compound & space group & case & method & remark & result \\
\hline
Ba3V2O7 & I4/mmm & (001) surface, ending in BaO over VO2 & r2SCAN+U & The ionisation energy lies outside the usual range, so it may be wrong & outer atoms move out from slab middle (Ba) -0.01 Å; outer atoms move out from slab middle (O) -0.01 Å \\
beta-Ga2O3 & C2/m & Si on Ga's site next to a vacancy of O & HSE06 & Si_Ga–v_O(+3) has rearranged away from the named sites & net spin moment (charge +3) 0 μB \\
Ba2TiSi2O8 & P4bm & K on Ba's site & HSE06 & further charges may be stable & transition level above valence band (0/-1) 0.76 eV; transition level below conduction band (0/-1) 5.09 eV \\
monoclinic MgSO$_{4}$·H$_{2}$O & C2/c, no. 15 & V$_{Mg}$, growth conditions giving the lowest defect formation energy & r2SCAN with HSE06 band edges & - & formation energy with Fermi level at valence band top (charge +2) 2.59 eV; formation energy with Fermi level at valence band top (charge +1) 2.90 eV; formation energy with Fermi level at valence band top (charge -1) 4.59 eV; formation energy with Fermi level at valence band top (charge -2) 7.53 eV \\
ZrRhSb & F-43m & interstitial H & r2SCAN with HSE06 band edges & - & transition level above valence band (+1/-1) 1.02 eV; transition level below conduction band (+1/-1) 0.52 eV \\
tetragonal Ca$_{5}$Bi$_{3}$O & I4/mcm, no. 140 & (001) slab, terminated by 2 Ca over BiO and, on the other side, terminated by CaBi$_{2}$ over 2 Ca & r2SCAN+rVV10 & - & mean surface energy 1.02 J/m²; mean tensile surface stress averaged over directions 0.7 N/m \\
hexagonal BaZn(BO$_{3}$)F & P$\bar{6}$, no. 174 & O$_{F}$ & HSE06 & further charges may be stable & transition level above valence band (+1/-1) 1.49 eV; transition level below conduction band (+1/-1) 3.98 eV \\
inverse spinel Mg$_{2}$SnO$_{4}$ & Imma, no. 74 & O$_{i}$ & HSE06 & further charges may be stable & transition level above valence band (+1/0) 1.43 eV; transition level below conduction band (+1/0) 3.05 eV; transition level above valence band (0/-2) 3.89 eV; transition level below conduction band (0/-2) 0.59 eV \\
BaY2O4 & Pnma & O vacancy, site 4c at 0.07 0.25 0.57 & HSE06 & further charges may be stable & transition level above valence band (+2/+1) 3.10 eV; transition level below conduction band (+2/+1) 1.75 eV; transition level above valence band (+1/0) 4.23 eV; transition level below conduction band (+1/0) 0.62 eV \\
AlN & - & Hf$_{Al}$-Be$_{Al}$ & PBE0 & - & binding energy (positive if they attract) (Be_Al(0) + Hf_Al(+1) → Be_Al–Hf_Al(+1)) 0.19 eV; binding energy (positive if they attract) (Be_Al(-1) + Hf_Al(+1) → Be_Al–Hf_Al(0)) 0.74 eV; binding energy (positive if they attract) (Be_Al(-1) + Hf_Al(0) → Be_Al–Hf_Al(-1)) 0.30 eV \\
orthorhombic Ca$_{3}$Bi$_{2}$O$_{7}$ & Cmc2$_{1}$, no. 36 & (010) slab, terminated by 4 O over O & r²SCAN & - & tensile surface stress averaged over directions 1.8 N/m \\
CdTe & - & P$_{Te}$-Ag$_{Cd}$ & HSE06 & the host may rearrange around P_Te(+1) & binding energy (positive if they attract) (Ag_Cd(0) + P_Te(+1) + h⁺ → Ag_Cd–P_Te(+2)) 0.80 eV \\
cubic In$_{7}$GaP$_{8}$ & F$\bar{4}$3m, no. 216 & Sn$_{In}$, at (0, 0, 0), Wyckoff 4a & r2SCAN+rVV10 with HSE06 band edges & - & transition level above valence band (+1/0) 1.40 eV; transition level below conduction band (+1/0) 0.01 eV \\
tetragonal CsSbClF$_{3}$ & I$\bar{4}$2m, no. 121 & (100) slab, terminated by a half layer of F over a half layer of F and Sb$_{2}$Cl, from the bulk band edges & r²SCAN & - & ionization potential 6.33 eV \\
monoclinic PtN$_{2}$S$_{2}$ & C2/m, no. 12 & H$_{i}$ & HSE06 & - & transition level above valence band (+1/0) 1.60 eV; transition level below conduction band (+1/0) 1.06 eV; transition level above valence band (0/-1) 2.08 eV; transition level below conduction band (0/-1) 0.58 eV \\
monoclinic AgSnF$_{5}$ & C2/c, no. 15 & (10$\bar{2}$) slab, terminated by F over AgSnF$_{3}$, from the bulk band edges & HSE06 & - & electron affinity 4.49 eV \\